First-principles data

We ran ωB97M-V/SMD//B3LYP-D4 on TS1 (In(OH)₂(H₂O)-NH₂ + HCl, In–N cleavage, InN cluster model, aq.) (3 further explicit waters, etchant at 1 mol/L, its parts already together, a path on which the metal first binds the new group; at this point: In-Cl forms) and found that its Wiberg bond index (WBI) for the In-N bond to the departing group is 0.32 and its forming-bond In–Cl Wiberg index is 0.30.
When the transition state for acid hydrolysis of the In-N bond of In(OH)F(H₂O)-NHIn(OH)₂(H₂O) (an InN cluster model) by H₃O⁺ in water (3 further explicit waters, etchant at 1 mol/L, hydrolysis; at this point: In-N breaks and H transfer) is calculated with ωB97M-V/SMD//B3LYP-D4, the Wiberg bond index (WBI) for the In-N bond to the departing group is 0.11, the IAO charge on the central In atom is 1.66 e and the leaving N atom charge (IAO) is -1.01 e.